DFT results

At the optB88-vdW//rev-vdW-DF2 level, Ru(CH₂CHCHCH₂) on Ru(101̄1) (remark: the same calculation in rev-vdW-DF2 missed its lab check) shows a formation energy w.r.t. Ru(s) + CH₄(g) + H₂(g) of 2.97 eV.

According to CCSD(T)//ωB97X-D3(BJ), the gas-phase bond fission of SnHI₂ yielding SnHI + I (remark: not checked against measurements) has a ΔE_diss(0 K) of 1.29 eV.

At the r2SCAN+rVV10 level, antipolar orthorhombic (Pbca) Hf0.5Zr0.5O2 with Al on 12.5% of the cation sites and F on 6.25% of the anion sites (stress-free, one quasi-random Hf14Zr14Al4O60F4 cell) (remark: not checked against measurements; a more distorted form of the stress-free polar phase is lower) shows an energy relative to the polar orthorhombic Pca2_1 phase of 14.6 meV per formula unit.

According to rev-vdW-DF2//r2SCAN+rVV10, the etch reaction 1/2 La2O3(s) + 3 CH3OH(g) → La(OCH3)3(g) + 1.5 H2O(g) of solid La₂O₃ [P-3m1] (remark: only r2SCAN+rVV10 has a lab check's verdict) has an overall energy of reaction per atom etched of 2.06 eV.

According to LAK on r2SCAN geometries, a Ga atom (bonded to 5 O; 3.67 Å from the defect) at interstitial H (charge -1; as a hydroxyl; nearest metals Ga at 2.5 Å, Ga at 2.5 Å, Ga at 2.7 Å, Ga at 3.0 Å and Ga at 3.1 Å) in amorphous In-Ga-O with In:Ga = 1:5 (remark: such values missed their lab check; a learned potential made the glass; metals trap two of the electrons, and in HSE06 such forms are almost never as stable as charge +1; includes a lasting rearrangement of the glass) has a ⁷¹Ga C_Q of 26.3 MHz.

According to HSE06 on r2SCAN geometries (VASP), substitutional Tl on the Si site at the (5,3) triple Shockley stacking fault on the (0001) plane in SiC (silicon carbide) [P6₃mc] (4H, Zhdanov sequence towards the Si face, q = -1) (remark: not checked against measurements; uncertain by about 0.01 eV from the potential step across the fault) has a segregation energy (on the site nearest the fault plane, negative if bound, from the bulk's hexagonal site, from the side of the polar fault on which the guest's energy is lower) of 0.131 eV and a segregation energy (on the lowest site near the fault, negative if bound, from the bulk's hexagonal site, from the side of the polar fault on which the guest's energy is lower) of 0.052 eV.

At the RPBE level, the twin boundary on (213̄2) in hcp Ti (remark: not checked against measurements; may depend on the cell's size) shows a work of separation into two free surfaces of 3.05 J/m^2.

At the ωB97M-V/SMD//B3LYP-D4 with no outer waters level, the aqueous conversion of [MoO(NH3)(OH)3(H2O)] (distorted octahedral, doublet) to [MoO(NH3)(OH)3] (trigonal bipyramidal, doublet) (any H2O consumed or released counted as liquid water) (remark: not checked against measurements) shows a standard Gibbs energy change at 25 °C of -4.8 kJ mol⁻¹.

At the r2SCAN-D4/SMD//B3LYP-D4 with no outer waters level, the reaction of [VO₂(OH)₂]⁻ with C₄H₆O₆ in water to give [VO₂(C₄H₄O₆)(H₂O)]⁻ and H₂O (ligand, in any protonation state: L-tartrate) (remark: not checked against measurements, and ωB97M-V/SMD's mean absolute error on binding constants is 8.1 log units) shows a log Keq at 25 °C of 2.5.

At the PBEsol + Boltzmann transport level, Al-terminated θ-CuAl2(100) under a thin melt-quenched SiO2 layer (layer of 39 atoms per nm², mean of 2 samples, cut with its top layer 1.09 Å above the next (Al) layer, 115 Å² surface cell) (remark: the same calculation in r2SCAN missed its lab check on pure metals; a learned potential made the layer; the bare face reconstructs in this cell) shows a non-specularity 1 − p of electron scattering (0 if specular) of 0.816, a Δρ·d per surface, thick-film limit, averaged over current directions of 11.54 μΩ cm nm, a one surface's contribution to (ρ − ρ0)d in a thick film with current along [001] of 10.12 μΩ cm nm and a one surface's contribution to (ρ − ρ0)d in a thick film with current along [010] of 12.95 μΩ cm nm.

At the r2SCAN on r2SCAN+rVV10 geometries level, the reaction Si-N + H2S → Si-SH + H-N of one molecule with one Si-N bond in glassy Si₃N₄ (for the bond with the lowest-lying transition state identified) (remark: barely checked against measurements; a learned potential made the glass; probably about 0.2 eV too low, to judge by coupled cluster on molecules; the molecule may have easier ways to react; the molecule is no longer intact at the start) shows a reaction barrier measured from the molecule's most stable state beside the bond of 0.41 eV.

At the r2SCAN meta-GGA level, Ag on Si's site in alpha-quartz SiO2 [P3221] (in its lowest form at each charge) (remark: not checked against measurements) shows a defect relaxation volume in charge state -2 at EF = E_VBM of 20.2 Å³ and a defect relaxation volume in charge state -2 at EF = E_CBM of -9.6 Å³.